| Crystal | Case | Theory | Remark | Result |
|---|---|---|---|---|
| amorphous Ta0.76Ti0.24Ox | - | r²SCAN+rVV10 | a learned potential made the glass | ρ 6.909 g/cm³; Young's modulus 98.746 GPa; average cation coordination 5.632; mean bond length 1.951 angstrom; formation energy -3.080 eV per atom |
| amorphous La0.58Hf0.33Al0.09O1.67 | - | r²SCAN | a learned potential made the glass | static relative permittivity ε_r 22.522 |
| amorphous Ca40Zr40Cu20 | - | r²SCAN | a learned potential made the glass; the alloy has partly unmixed | ρ 3.88 g/cm³ |
| amorphous Se0.37Si0.31As0.19Te0.13 | - | r²SCAN+rVV10 | a learned potential made the glass | mean Born effective charge of arsenic -0.01 e; mean Born effective charge of selenium -1.31 e; mean Born effective charge of silicon 1.90 e; mean Born effective charge of tellurium -0.75 e |
| amorphous Se0.47Te0.3Ge0.23 | - | r²SCAN+rVV10 | a learned potential made the glass | mean Born effective charge of germanium 2.46 e; mean Born effective charge of selenium -1.30 e; mean Born effective charge of tellurium 0.17 e |
| amorphous tin indium oxide (In/(Sn+In) = 0.41) | - | r²SCAN+rVV10 | a learned potential made the glass | phonon heat capacity C_v(100 K) in the harmonic approximation 0.158 J g⁻¹ K⁻¹; phonon heat capacity C_v(150 K) in the harmonic approximation 0.233 J g⁻¹ K⁻¹; phonon heat capacity C_v(200 K) in the harmonic approximation 0.292 J g⁻¹ K⁻¹; phonon heat capacity C_v(250 K) in the harmonic approximation 0.335 J g⁻¹ K⁻¹; phonon heat capacity C_v(300 K) in the harmonic approximation 0.367 J g⁻¹ K⁻¹; phonon heat capacity C_v(400 K) in the harmonic approximation 0.407 J g⁻¹ K⁻¹ |
| amorphous silicon-nitrogen-oxygen (40 at.% Si, 40 at.% N and 20 at.% O) | electrons trapped by the film itself, mean over sites | HSE | this method missed its lab check in oxides; a learned potential made the glass | vertical trap level above the valence band edge for q = -1 → 0 1.71 eV; E_C − E_t, vertical transition -1 → 0 2.98 eV; vertical trap level above the valence band edge for q = -2 → -1 1.53 eV; E_C − E_t, vertical transition -2 → -1 3.16 eV |
| amorphous As25Se54Te21 | - | r²SCAN+rVV10 | a learned potential made the glass; this method failed its lab check; its conductivities tend to be low | harmonic (Allen-Feldman) thermal conductivity at 100 K 0.135 W/(m K); harmonic (Allen-Feldman) thermal conductivity at 150 K 0.141 W/(m K); harmonic (Allen-Feldman) thermal conductivity at 200 K 0.143 W/(m K); harmonic (Allen-Feldman) thermal conductivity at 250 K 0.145 W/(m K); harmonic (Allen-Feldman) thermal conductivity at 400 K 0.146 W/(m K); harmonic (Allen-Feldman) thermal conductivity at 500 K 0.146 W/(m K) |